Simulation summary

A Ga atom (bonded to 5 O; 3.29 Å from the defect) at an O vacancy (charge 0; the missing O was bonded to 3 Ga; nearest metals Ga at 1.4 Å, Ga at 1.8 Å, Ga at 2.2 Å, Ga at 2.8 Å and Ga at 3.0 Å) in amorphous Ga2O3 was studied in r2SCAN (remark: not checked against measurements; a learned potential made the glass; with the core hole its sign may differ), where its initial-state Ga 1s core-level binding energy shift relative to the Ga average in the defect-free film equals 0.05 eV and its initial-state chemical shift of the Ga 1s XPS binding energy from the same atom's defect-free value equals 0.09 eV.